Simulation summary

Ba2MnZn2As2O2 [I4/mmm], spins ferromagnetic
functional: N12
density of states within about 0.4 eV of the Fermi energy: 0.316 states/eV per atom
spin polarization near EF: -67.53 %
highest spin moment of any atom: 3.909 μB

tantalum niobium nitride (TaNbN2) [P-3m1]
functional: r²SCAN+rVV10
cell volume per atom: 10.8 A^3/atom

yttrium gallium bromide (YGaBr6) [Fm-3m]
functional: DFT (LDA)
electron band mass: 0.21 m_0

NiRhAl4 [Cmmm]
functional: RPA@r²SCAN
enthalpy of formation: -0.58 eV/atom

Sr3GeO [Pnma], uniaxial strain ∥ [010]: +2.4%, transverse dimensions constant
functional: GW (G0W0@r²SCAN)
remark: doubtful: the k-mesh, or the interpolation on it, may be too coarse
calculated energy band gap: 0.85 eV

FePt2Ni [P4/mmm], +6.75% shear strain between [110] and [001]
functional: DFT-PBEsol
net magnetic moment μ: 1.17 Bohr magnetons per atom

manganese aluminum germanide (MnAl2Ge) [Cmcm], -3% isotropic strain within the (010) plane
functional: DFT-PBEsol
maximum first-shell Al–neighbour separation r_max: 3.124 Å
εzz (z normal to the (010) plane): 3.414 %

D019 Ni3In
functional: AM05
density of states within about 0.2 eV of the Fermi energy: 1.117 states/eV per atom
spin polarization near EF: -40.61 %
highest spin moment of any atom: 0.186 μB